Computed values

1. interstitial H in the GeO₂/Ge(001) interface region, 0.1 Å into the Ge from interface 2, bonded to 1 O at charge +1, bonded to 1 O at charge -1: hybrid DFT (HSE06) (remark: one site in one model; a metastable level; the H stays a proton, with its electrons on the stack's own atoms; this method missed its lab check) vertical CTL (0 → -1) referenced to the Ge VBM 0.67 eV, lattice relaxation energy following the vertical 0 → -1 transition 0.52 eV, mass-weighted distortion ΔQ (0/-1) 7.2 amu^½ Å